Simulation summary

Within r²SCAN, Tl2SnPbS3 (Cm) is found to have an effective mass of electrons of 0.23 m0. GaSe (C2/m) was studied in HSE06+D3(BJ), where its highest Gamma-point phonon wavenumber of the calculated cell equals 319.3 cm^-1. LiCa2AsO (P4/mmm) was studied in r²SCAN, where its cell volume per atom equals 18 Å³/atom. Within r²SCAN, Fr2Li3I2Br3 (C2/m) (remark: without LO-TO splitting) is found to have a top zone-centre optical mode of 336 cm^-1.